Computed values

Formula & Method & Remark & Result \\
\hline
F-43m CdS(100) on Pnma Sb2S3(100) & r2SCAN+rVV10 with HSE06 band edges & - & VBO (film − the substrate) 0.146 eV; CBO (film − the substrate) 0.471 eV \\
1L-magnesium hydroxide/1L-magnesium thioaluminate & HSE06 with r2SCAN's spin-orbit shift & - & calculated bandgap of the bottom layer 3.02 eV; calculated bandgap of the top layer 4.69 eV \\
P4/nmm Bi2OS2(001) on Ia-3 Mg3P2(100) & r2SCAN+rVV10 & - & work of separation 0.421 J m⁻²; shortest interatomic distance across the interface 2.40 Å; interface dipole Δ 0.355 eV \\
Cmcm ZrSi2(021) on P-62m CaAgP(10-10) & r2SCAN+rVV10 & this method failed a lab check: work of separation & work of separation 1.77 J m⁻² \\
RbTmS$_{2}$(10$\bar{1}$4) [R$\bar{3}$m]/molybdenum diselenide (0001) [P6$_{3}$/mmc] heterojunction & r2SCAN+rVV10 with HSE06 band edges & 4f levels left out & VBO (film − the substrate) -0.0189 eV; CBO (film − the substrate) 1.76 eV \\
ZnCdSe (Zn fraction 0.375)–Zn$_{0.6875}$Cd$_{0.3125}$S$_{0.375}$Se$_{0.5}$Te$_{0.125}$ heterointerface on InP(001) & HSE06+SOC & - & CBO (second layer − the first layer) 0.274 eV; VBO (first layer − the second layer) -0.133 eV; calculated bandgap of the first layer 1.62 eV; calculated bandgap of the second layer 1.76 eV \\
bismuth oxychloride monolayer/molybdenum(111) & r2SCAN+rVV10 with HSE06 band edges & the sheet didn't stay whole; this method failed a lab check: a barrier's change between two contacts, against spectra & p-type barrier height 4.12 eV \\
nickel oxide (100) [Fm$\bar{3}$m]/gold(I) bromide (001) [P4$_{2}$/ncm] heterojunction & r2SCAN+rVV10 with HSE06 band edges & - & VBO (film − the substrate) -0.0997 eV; CBO (film − the substrate) 2.02 eV \\
copper(111) [Fm$\bar{3}$m] contact on lithium arsenide (10$\bar{1}$0) [P6$_{3}$/mmc], lattice match 2 & r2SCAN+rVV10 with HSE06 band edges & this method failed a lab check: a barrier's change between two metals on one substrate & n-type barrier height 0.301 eV; p-type barrier height 0.781 eV \\
scandium monogermanide (111) [Cmcm] on top of indium germanate (111) [C2/m] & r2SCAN+rVV10 & - & shortest interatomic distance across the interface 1.95 Å; interface dipole Δ -0.571 eV \\
lanthanum(0001) [P6$_{3}$/mmc] on top of Mn$_{2}$Au(103) [I4/mmm] & r2SCAN+rVV10 & - & work of separation 2.49 J m⁻²; shortest interatomic distance across the interface 2.95 Å; contact potential difference Φ(film) − Φ(substrate) -1.09 eV \\
lead sulfide (100) [Fm$\bar{3}$m]/calcium sulfide (100) [Fm$\bar{3}$m] heterojunction & r2SCAN+rVV10 with HSE06 band edges & - & VBO (film − the substrate) 1.55 eV; CBO (film − the substrate) -1.40 eV \\
R-3m Bi(01-12) on F-43m AlSb(110) & r2SCAN+rVV10 & - & shortest interatomic distance across the interface 2.81 Å; interface dipole Δ -0.520 eV \\
Cu$_{2}$CdSiTe$_{4}$(001) [I$\bar{4}$2m]/tin selenide (010) [Cmcm] heterojunction & r2SCAN+rVV10 with HSE06 band edges & - & VBO (film − the substrate) -0.120 eV; CBO (film − the substrate) 0.530 eV \\
actinium(111) [Fm$\bar{3}$m] on top of lanthanum dihydride (111) [Fm$\bar{3}$m] & r2SCAN+rVV10 & - & work of separation 1.31 J m⁻²; shortest interatomic distance across the interface 2.51 Å; contact potential difference Φ(film) − Φ(substrate) 0.581 eV \\
zinc(0001) [P6$_{3}$/mmc] on top of BaMg$_{2}$Bi$_{2}$(0001) [P$\bar{3}$m1] & r2SCAN+rVV10 & - & shortest interatomic distance across the interface 2.74 Å; interface dipole Δ 0.569 eV \\